Computed values

With DFT-r2SCAN, we obtain for NiCo5(0001) (#189) a surface energy of 2.3 J m-2.
With DFT-r2SCAN, we obtain for Co3GeSi2(30-31) (#191) (no spin) a surface energy of 2.1 J m-2.
With DFT-r2SCAN, we obtain for Zn3Mg4O7(21-30) (#173) a surface energy of 1.3 J m-2.
With r2SCAN+rVV10, we obtain for La3GeC(310) (#221) a surface energy of 1.0 J m-2.
Calculations on Ag3Ba4Si20 clathrate(110) with DFT-r2SCAN yield a surface energy of 0.9 J m-2.
Calculations on AlMnGe(100) (#99) with DFT-r2SCAN yield a surface energy of 1.3 J m-2.
With r2SCAN+rVV10, we obtain for Cu3TlO2(10-10) (#164) (remark: perhaps lowered by a distortion) a surface energy of 0.5 J m-2.
With DFT-r2SCAN, we obtain for Ag4SO4Te(100) (#198) a surface energy of 0.3 J m-2.